DFT results

rev-vdW-DF2 run on Mg in place of one Ir atom 0.7 Å below the stepped Ir(211) surface (remark: this method missed its lab check on pure metals) finished: formation energy of substitutional Mg on the Ir site (referenced to the elemental solids) = -1.65 eV, E_seg (vs. equivalent site 4.6 Å deep, negative when this site is preferred) = -1.15 eV
RPBE on rescaled rev-vdW-DF2 geometries run on Mo_Al in RuAl(100) (Al-terminated, top-plane site) (remark: the same calculation in rev-vdW-DF2 missed its lab check on pure metals; magnetic, but relaxed without spin) finished: formation energy of substitutional Mo on the Al site (referenced to the elemental solids) = 2.04 eV, E_seg (vs. equivalent site 5.8 Å deep, negative when this site is preferred) = 1.46 eV
RPBE on rescaled rev-vdW-DF2 geometries run on carbon replacing one host atom in the outermost plane of the palladium (111) surface, C does not stay on-site when relaxed (remark: the same calculation in rev-vdW-DF2 missed its lab check on pure metals) finished: substitutional incorporation energy (C supplied by gaseous CH₄ minus 2 H₂, displaced Pd going to crystalline Pd) = 2.31 eV, E_seg (vs. equivalent site 4.5 Å deep, negative when this site is preferred) = -0.42 eV
rev-vdW-DF2 run on substitutional C on one Sc site 2.6 Å below the Sc-terminated ScSi(010) surface, axes c < a < b, C relaxes off the site (remark: this method missed its lab check on pure metals; run without spin, though it may be magnetic; metastable, as the impurity lies lower away from the site) finished: substitutional incorporation energy (C supplied by gaseous CH₄ minus 2 H₂, displaced Sc going to crystalline Sc) = 5.61 eV
RPBE on rescaled rev-vdW-DF2 geometries run on ruthenium replacing one host atom in the outermost plane of the titanium (0001) surface (remark: the same calculation in rev-vdW-DF2 missed its lab check on pure metals; magnetic, but relaxed without spin) finished: formation energy of substitutional Ru on the Ti site (referenced to the elemental solids) = -0.96 eV, E_seg (vs. equivalent site 4.5 Å deep, negative when this site is preferred) = -0.52 eV
rev-vdW-DF2 run on substitutional Rh on one Si site 6.1 Å below the Si-terminated CoSi₂(111) surface (remark: this method missed its lab check on pure metals; the thin clean slab is slightly more stable with its upper planes slid) finished: formation energy of substitutional Rh on the Si site (referenced to the elemental solids) = 0.27 eV
RPBE on rescaled rev-vdW-DF2 geometries run on tantalum replacing one aluminum atom in the outermost layer of the (110) surface of CoAl terminated by aluminum and cobalt (remark: the same calculation in rev-vdW-DF2 missed its lab check on pure metals) finished: formation energy of substitutional Ta on the Al site (referenced to the elemental solids) = 0.56 eV, E_seg (vs. equivalent site 4.1 Å deep, negative when this site is preferred) = -0.07 eV
RPBE on rescaled rev-vdW-DF2 geometries run on Ge_Ni in NiAl(110) (Al/Ni-terminated, site depth 2.1 Å) (remark: the same calculation in rev-vdW-DF2 missed its lab check on pure metals; metastable, as a structure with a displaced host atom lies lower) finished: formation energy of substitutional Ge on the Ni site, referenced to solid Ge and ferromagnetic solid Ni = 1.88 eV, E_seg (vs. equivalent site 4.2 Å deep, negative when this site is preferred) = -0.51 eV
r2SCAN+rVV10 on rescaled rev-vdW-DF2 geometries run on Si-terminated (112) slab of tetragonal MoSi₂ with Ni substituted at one Si site 4.4 Å below the surface (remark: the same calculation in rev-vdW-DF2 missed its lab check on pure metals) finished: substitutional defect formation energy E_f (μ_Ni from ferromagnetic bulk Ni, μ_Si from bulk Si) = 1.90 eV
r2SCAN+rVV10 on rescaled rev-vdW-DF2 geometries run on In_Al in Al₃Ti(110) (Al-terminated, top-plane site) (remark: the same calculation in rev-vdW-DF2 missed its lab check on pure metals) finished: ΔE_sub (In from InH₃(g) − 3/2 H₂(g), Al to Al(s)) = -2.13 eV, E_seg (vs. equivalent site 5.4 Å deep, negative when this site is preferred) = -0.80 eV
BEEF-vdW on rescaled rev-vdW-DF2 geometries run on substitutional Ga on one Si site 0.4 Å below the Si-terminated NbSi₂(101̄2) surface (remark: the same calculation in rev-vdW-DF2 missed its lab check on pure metals) finished: ΔE_sub (Ga from GaH₃(g) − 3/2 H₂(g), Si to Si(s)) = -1.27 eV, E_seg (vs. equivalent site 4.1 Å deep, negative when this site is preferred) = -0.53 eV
RPBE on rescaled rev-vdW-DF2 geometries run on Ag_Ir in IrAl(110) (Al/Ir-terminated, site depth 4.4 Å) (remark: the same calculation in rev-vdW-DF2 missed its lab check on pure metals) finished: formation energy of substitutional Ag on the Ir site (referenced to the elemental solids) = 2.23 eV
r2SCAN+rVV10 on rescaled rev-vdW-DF2 geometries run on Sb in place of one Si atom in the top plane of the Si-terminated MnP-type RhSi(011) surface, axes b < a < c (remark: the same calculation in rev-vdW-DF2 missed its lab check on pure metals) finished: ΔE_sub (Sb from SbH₃(g) − 3/2 H₂(g), Si to Si(s)) = -1.63 eV, E_seg (vs. equivalent site 4.2 Å deep, negative when this site is preferred) = -1.68 eV
rev-vdW-DF2 run on Zn substituting for one Ta atom at a depth of 4.6 Å in Ta(110) (remark: this method missed its lab check on pure metals) finished: formation energy of substitutional Zn on the Ta site (referenced to the elemental solids) = 0.37 eV
rev-vdW-DF2 run on substitutional Ge at the Ti site 4.2 Å below the Al-terminated γ-TiAl(110) surface, Miller indices refer to the four-atom cell (remark: this method missed its lab check on pure metals) finished: formation energy of substitutional Ge on the Ti site (referenced to the elemental solids) = 0.11 eV
r2SCAN+rVV10 on rescaled rev-vdW-DF2 geometries run on single Ru_Si defect in the first atomic layer of Co/Si-terminated CoSi(100) (remark: the same calculation in rev-vdW-DF2 missed its lab check on pure metals; the slab may have a lower magnetic state; the clean slab may be magnetic) finished: formation energy of substitutional Ru on the Si site (referenced to the elemental solids) = 2.37 eV
BEEF-vdW on rescaled rev-vdW-DF2 geometries run on Si-terminated TaSi₂(101̄2) with one Ta atom 3.3 Å below the surface replaced by N, N does not stay on-site when relaxed (remark: the same calculation in rev-vdW-DF2 missed its lab check on pure metals) finished: ΔE_sub (N from NH₃(g) − 3/2 H₂(g), Ta to Ta(s)) = 4.42 eV, E_seg (vs. equivalent site 4.2 Å deep, negative when this site is preferred) = -0.74 eV
RPBE on rescaled rev-vdW-DF2 geometries run on substitutional W at the Ni site 0.5 Å below the Ni/Si-terminated NiSi(111) surface, axes chosen so that b < a < c (remark: the same calculation in rev-vdW-DF2 missed its lab check on pure metals) finished: formation energy of substitutional W on the Ni site, referenced to solid W and ferromagnetic solid Ni = 2.17 eV, E_seg (vs. equivalent site 4.0 Å deep, negative when this site is preferred) = 0.39 eV
rev-vdW-DF2 run on C in place of one Si atom 5.4 Å below the Si-terminated C49-TiSi2(021) surface, axes a < c < b (remark: this method missed its lab check on pure metals; the real surface would probably be partly covered by its own adatoms) finished: substitutional incorporation energy (C supplied by gaseous CH₄ minus 2 H₂, displaced Si going to crystalline Si) = 2.89 eV
rev-vdW-DF2 run on Zn substituting for one Cu atom at a depth of 1.2 Å in Cu(110) (remark: this method missed its lab check on pure metals) finished: formation energy of substitutional Zn on the Cu site (referenced to the elemental solids) = -0.30 eV, E_seg (vs. equivalent site 3.7 Å deep, negative when this site is preferred) = -0.09 eV
rev-vdW-DF2 run on substitutional Mg on one Si site 2.7 Å below the Si-terminated IrSi(011) surface, axes chosen so that b < a < c (remark: this method missed its lab check on pure metals) finished: formation energy of substitutional Mg on the Si site (referenced to the elemental solids) = 1.19 eV
RPBE on rescaled rev-vdW-DF2 geometries run on Pt in place of one Si atom 5.1 Å below the Si-terminated PtSi(011) surface, axes b < a < c (remark: the same calculation in rev-vdW-DF2 missed its lab check on pure metals) finished: formation energy of substitutional Pt on the Si site (referenced to the elemental solids) = 1.08 eV
BEEF-vdW on rescaled rev-vdW-DF2 geometries run on B substituting for one Ru atom at a depth of 0.7 Å in Ru(101̄0) (remark: the same calculation in rev-vdW-DF2 missed its lab check on pure metals) finished: ΔE_sub (B from BH₃(g) − 3/2 H₂(g), Ru to Ru(s)) = -0.11 eV, E_seg (vs. equivalent site 4.6 Å deep, negative when this site is preferred) = -1.20 eV
r2SCAN+rVV10 on rescaled rev-vdW-DF2 geometries run on substitutional arsenic impurity on a host site 4.0 Å below the stepped (321) face of molybdenum (remark: the same calculation in rev-vdW-DF2 missed its lab check on pure metals) finished: ΔE_sub (As from AsH₃(g) − 3/2 H₂(g), Mo to Mo(s)) = -0.15 eV